Simulation summary

According to PBEsol, harmonic, cubic Y3InBr3 (#221) (element: Y) has a PBEsol rms displacement of Y along one axis at 298 K of 0.101 Å.